Calculations on the formation of 2 O* from surface-bound O2 on the (211) facet of Rh with an adlayer of 1.7 acetylacetonate ligands per nm² (1.78 nm² cell, acac: acetylacetonate) with optB88-vdW//rev-vdW-DF2 (remark: the same calculation in rev-vdW-DF2 missed its lab check on clean surfaces' barriers) yield a reverse reaction barrier with respect to separately adsorbed products of 2.61 eV.

With rev-vdW-DF2, we obtain for the reaction N2* → 2 N* on Si-terminated tetragonal WSi2(112) precovered with 14.5 Si per nm² (surface cell area 1.24 nm²) (remark: this method missed its lab check on clean surfaces' barriers; the barrier may be far too high, as the path may not begin at the reactant's lowest pose; the search may have missed a lower arrangement of the layer) a reverse reaction barrier with respect to separately adsorbed products of 4.13 eV, a transition-state energy relative to the gas-phase reactant of 0.68 eV and a ΔΔE_TS (covered − clean, each vs. gas phase) of -0.22 eV.

Calculations on the reaction O2* → 2 O* on Ru(0001) precovered with 5.9 CH3 per nm² (1.02 nm² cell) with r2SCAN+rVV10//rev-vdW-DF2 (remark: the same calculation in rev-vdW-DF2 missed its lab check on clean surfaces' barriers) yield a reverse reaction barrier with respect to separately adsorbed products of 3.61 eV.

With r2SCAN+rVV10//rev-vdW-DF2, we obtain for the reaction SiH3Cl* → SiH3* + Cl* on Co/Si-terminated CoSi(100) precovered with 1.9 (EtCp) per nm² (1.56 nm² cell) (remark: the same calculation in rev-vdW-DF2 missed its lab check on clean surfaces' barriers; the slab's lower magnetic state isn't used) a reverse reaction barrier with respect to separately adsorbed products of 0.64 eV and a transition-state energy relative to the gas-phase reactant of -1.44 eV.

Calculations on SiHCl3* → SiHCl2* + Cl* on the Si-terminated Mo3Si(110) surface with 3.0 CO/nm² preadsorbed (surface cell area 1.35 nm²) with RPBE//rev-vdW-DF2 (remark: DFT didn't follow the whole path) yield a reverse reaction barrier with respect to separately adsorbed products of 0.96 eV.

With rev-vdW-DF2, we obtain for the surface reaction SiH3Cl* → SiH3* + Cl* on nickel-terminated δ-Ni2Si(100) (axes b < a < c) precovered with 13.4 silicon atoms/nm² (surface cell area 1.05 nm²) (remark: this method missed its lab check on clean surfaces' barriers; the surface itself rearranges) a reverse reaction barrier with respect to separately adsorbed products of 1.91 eV.

With rev-vdW-DF2, we obtain for the reaction H2O* + O* → 2 OH* on Al/Co-terminated CoAl(110) precovered with 6.6 AlCl per nm² (surface cell area 0.91 nm²) (remark: this method missed its lab check on clean surfaces' barriers) a reverse reaction barrier with respect to separately adsorbed products of 0.54 eV and a ΔΔE_TS (covered − clean, each vs. gas phase) of 0.50 eV.

Calculations on H2O* → OH* + H* on acac-precovered Mo(110) (2.3 acac/nm²) (1.75 nm² cell, acac: acetylacetonate) with r2SCAN+rVV10//rev-vdW-DF2 (remark: the same calculation in rev-vdW-DF2 missed its lab check on clean surfaces' barriers; the layer rearranges into a lower form than its reference; the layer has a lower arrangement that the search missed; the barrier may be too high, as the path starts above the reactants' lowest state) yield a reverse reaction barrier with respect to separately adsorbed products of 1.90 eV.

With rev-vdW-DF2, we obtain for H loss from SiH3Cl* to give SiH2Cl* and H* on the Si-terminated (10-12) facet of TaSi2 already carrying 7.9 Br adatoms per nm² (surface cell area 1.53 nm²) (remark: this method missed its lab check on clean surfaces' barriers; the surface itself rearranges; the layer rearranges into a higher form than its reference, and a lower one may exist; an adsorbed state may be short-lived; the layer has a lower arrangement that the search missed; may include a further rebuilding of the surface) a reverse reaction barrier with respect to separately adsorbed products of 0.87 eV.

Calculations on CH3CH2I* → CH2CH2I* + H* on acac-precovered Ir(111) (3.1 acac/nm²) (1.61 nm² cell, acac: acetylacetonate) with optB88-vdW//rev-vdW-DF2 (remark: the same calculation in rev-vdW-DF2 missed its lab check on clean surfaces' barriers; the layer rearranges into a higher form than its reference, and a lower one may exist; an adsorbed state may be short-lived; the layer rearranges into a lower form than its reference; the layer has a lower arrangement that the search missed; the barrier may be too high, as the path starts above the reactants' lowest state; the search may have missed a lower arrangement of the layer) yield a reverse reaction barrier with respect to separately adsorbed products of 1.39 eV.

With optB88-vdW//rev-vdW-DF2, we obtain for H loss from SiH2Cl2* to give SiHCl2* and H* on the Si-terminated (111) facet of NiSi2 already carrying 8.7 Cl adatoms per nm² (surface cell area 1.15 nm²) (remark: the same calculation in rev-vdW-DF2 missed its lab check on clean surfaces' barriers; the surface itself rearranges; an adsorbed state may be short-lived) a reverse reaction barrier with respect to separately adsorbed products of 1.06 eV.

With r2SCAN+rVV10//rev-vdW-DF2, we obtain for AlH(CH3)2* → Al(CH3)2* + H* over Al/Ni-terminated NiAl(110) carrying 2.4 dmap/nm² (1.64 nm² cell, dmap: 1-dimethylamino-2-propoxide) (remark: the same calculation in rev-vdW-DF2 missed its lab check on clean surfaces' barriers; the layer rearranges into a higher form than its reference, and a lower one may exist; the layer rearranges into a lower form than its reference; the layer has a lower arrangement that the search missed; only an estimate, as no saddle converged; the top lies below the separated reactants or products) a reverse reaction barrier with respect to separately adsorbed products of 0.02 eV.

With RPBE//rev-vdW-DF2, we obtain for the reaction SiH3Cl* → SiH2Cl* + H* on Ni/Si-terminated NiSi(111) precovered with 1.9 (Cp) per nm² (1.54 nm² cell) (remark: the surface itself rearranges) a reverse reaction barrier with respect to separately adsorbed products of 1.54 eV and a transition-state energy relative to the gas-phase reactant of 0.37 eV.

Calculations on Si3H8(ads) → SiH3SiH2(ads) + SiH3(ads) on the Si-terminated (111) surface of CoSi2 at a PF3 precoverage of 1.8 nm⁻² (surface cell area 1.12 nm²) with optB88-vdW//rev-vdW-DF2 (remark: the same calculation in rev-vdW-DF2 missed its lab check on clean surfaces' barriers; an adsorbed state may be short-lived) yield a reverse reaction barrier with respect to separately adsorbed products of 1.92 eV.